First-principles data

| compound | symmetry | theory | remark | mean electron mass [m_e] |
|---|---|---|---|---|
| RbScTe2 | P-3m1 | DFT (PBEsol) | - | 0.61 |
| Mg3HgO4 | P3m1 | DFT (PBEsol) | doubtful: the gap is so narrow that the bands may be inverted | 0.20 |
| RbIF6 | R-3m | DFT (PBEsol) | doubtful | 4.52 |
| PdSnF6 | R-3m | DFT (LDA) | - | 0.43 |
| CsKNb2O6 | R3m | optPBE-vdW | - | 1.69 |
| MgCdZn3O5 | R3m | DFT (r2SCAN) | - | 0.21 |
| MgCd3Se2Te2 | Amm2 | DFT (r2SCAN) | - | 0.12 |
| K2CaTiS4 | P2/m | r2SCAN+D3(BJ)-ATM | - | 0.79 |
| MgCd6SeTe6 | R3m | DFT (r2SCAN) | - | 0.11 |
| NaH2I | P21/m | PBEsol+D3(BJ) | - | 0.58 |
| CsRbCa2P2 | P4mm | DFT (PBEsol) | - | 0.27 |
| TlInCl4Br2 | P1 | DFT (LDA) | - | 0.60 |
| Hg3S2Se | C2/c | rev-vdW-DF2 | doubtful | 0.34 |
| ScIn2AlN4 | R-3m | OFR2 | doubtful | 0.19 |
| Lu2Al2GaN5 | R-3m | optB88-vdW | - | 0.38 |
| ScGaAl2N4 | P2/m | DFT (PBEsol) | - | 0.30 |
| KHClI | Pm | SCAN+rVV10 | - | 0.42 |
| CaLiP | P63/mmc | rMS-RPBEl | - | 0.52 |
| MgCdZnTe3 | P63mc | DFT (PBEsol) | - | 0.10 |
| LiScC | F-43m | DFT (PBEsol) | - | 0.73 |
| TiRhAs | F-43m | DFT (r2SCAN) | - | 0.62 |
| Cs3Ag2Br | P4/mmm | TASK | - | 0.48 |
| AgCd2InSe2S2 | Fmm2 | rMS-RPBEl | - | 0.10 |
| BaMg2As2O8 | R-3 | DFT (PBEsol) | - | 0.43 |
| AuInS2 | P42/m | DFT (r2SCAN) | - | 0.95 |
| LaYSc2Ge2O10 | C2 | r2SCAN+D3(BJ)-ATM | - | 0.49 |
| Be2Al2Si2P5N | P1 | DFT (PBEsol) | - | 0.45 |
| Ca3GeN3 | R-3 | HLE17 | - | 0.83 |
| Zn4Se2STe | Pm | r2SCAN+D4 | - | 0.15 |
| CaS2 | I4/mcm | rMS-RPBEl | - | 0.56 |
| PSeCl | R3m | rev-vdW-DF2 | - | 0.29 |
| Ga2IBr | C2/m | HSE06+D3(BJ) | - | 0.45 |